gaseous C3F8⁻, doublet, much stretched, anion of: octafluoropropane | ωB97X-D3(BJ) (remark: the ion is at best metastable) | smallest C–F separation: 1.344 Å | shortest C-C distance: 1.481 Å
Hf0.5Zr0.5O2 + 6.25 at.% Yb (cation basis), orthorhombic Pbca, antipolar, with 1.56% of O sites empty to balance the dopant charge, zero pressure, one Hf15Zr15Yb2O63 SQS | LDA (remark: not checked against measurements) | energy above the polar orthorhombic phase (Pca2_1): -12.5 meV per formula unit
adsorbate-free monoclinic HfO2(-111) surface, ordered monolayer of the phosphonic acid C6H7O3P (R-PO(OH)2 → RPO3H* + H*, R = phenyl, H* on a surface anion), coverage 2.29 molecules nm⁻², 1 per surface cell | BEEF-vdW on rev-vdW-DF2 geometries (remark: this kind of calculation missed its lab check; such changes were mostly too negative; protons moved, so the layer isn't quite the equation's product) | coating-induced vacuum level shift without band bending: -1.30 eV
CH3CHCH2 adsorbed on Ir(211) | rev-vdW-DF2 (remark: this method missed its lab check) | binding energy to the surface (negative if bound): -2.00 eV | E_f (vs. CH4(g), H2(g)): 0.83 eV